PBEsol (partly with r2SCAN force constants) + T-matrix and Boltzmann transport predicts that hafnium on the carbon site in 3C-SiC (charge +2, Hf relaxed off the site, like an interstitial beside a vacancy, no free-carrier scattering, 1e20 defects/cm³) (remark: the same calculation in r2SCAN missed its lab check on dopants that give free carriers; may not be converged in the phonon mesh; from a small supercell, whose images affect the defect strongly) has a lattice thermal conductivity at 300 K (with only the defect's mass change) of 157 W/(m K).